Computed values

r2SCAN run on tetragonal double perovskite strontium zinc tungstate, scandium-on-strontium substitution, 1 in 6 (remark: doubtful: the cell's symmetry or starting geometry may have kept it from a lower structure) finished: computed widest gap near the Fermi level = 2.946 eV